DFT results

Formula  Case  Functional  Remark  Result
the reaction AlCpI2* → AlCpI* + I* on Al-terminated NiAl(100)  -  harmonic transition-state theory on optB88-vdW//rev-vdW-DF2  the same calculation in rev-vdW-DF2 missed its lab check on barriers  log10 of the reaction probability per incident gas molecule at 300 °C 0.0
the reaction Co(iPr-amd)2* → Co(CH3CH(CH3)NC(CH2)NCH(CH3)CH3)(iPr-amd)* + H* on Si-terminated CoSi2(111) precovered with 6.1 H per nm²  1.49 nm² cell, iPr-amd: N,N'-diisopropylacetamidinate  harmonic transition-state theory on optB88-vdW//rev-vdW-DF2  the same calculation in rev-vdW-DF2 missed its lab check on clean surfaces' barriers; any barrier to entering the layer is left out; may be too fast, as any rise to the separated fragments isn't counted  base-10 logarithm of the reaction probability per incident gas molecule at 300 °C, if not blocked by the layer 0.0